Calculated properties

V_Si near SiO₂/4H-SiC on the polar (0001) and (000-1) faces, 3.2 Å into the 4H-SiC from interface 1, the Si face, (0001), of 4H-SiC against SiO2, at a site bonded to 4 C by HISS (remark: one site in one model; the defect moves or rebonds away from this site; the same calculation in HSE06 missed its lab check) -> transition level above valence band of 4H-SiC (+2/+1) 1.32 eV, transition level above valence band of 4H-SiC (+1/-1) 2.01 eV